Calculated properties

Formula  System  Theory  Remark  Result
Ni at the Rh/TiN coincidence phase boundary with (111) planes facing each other and Ti-terminated TiN  solute on an Rh site 1.2 Å from the interface, one per 1.00 nm², 16:13 cell match, 13.9° rotation, TiN strain -0.4% and -0.4%  r2SCAN meta-GGA  not checked against measurements; an idealized interface, with no sites tried inside the TiN  dopant or impurity segregation energy, bulk Rh substitutional site as zero (negative if trapped) -0.12 eV
shorted PbTiO₃-based FeCAP (P4mm phase, (001) orientation) with Pd(001) electrodes  16 cation planes thick, ending in TiO2 below and PbO above, fcc Pd strained to fit the film, abrupt single-domain model, polarized away from the top interface, at the interface that the polarization points away from  r2SCAN+rVV10  not checked against measurements  areal density of O(film)–Pd(electrode) contacts 6.6 per nm²; shortest distance from a film oxygen atom to an electrode palladium atom 2.07 angstrom; average O–Pd contact length (O in the film, Pd in the electrode) 2.07 angstrom; areal density of Pb(film)–Pd(electrode) contacts 6.6 per nm²; shortest distance from a film lead atom to an electrode palladium atom 2.69 angstrom; average Pb–Pd contact length (Pb in the film, Pd in the electrode) 2.69 angstrom